First-principles data

Li2ZnCdP2 (space group P-4m2) by r2SCAN+D3(BJ) (remark: doubtful: it includes the strain energy of another functional's geometry) → energy of mixing from LiZnP and LiCdP in the F-43m structure 12.03 meV/atom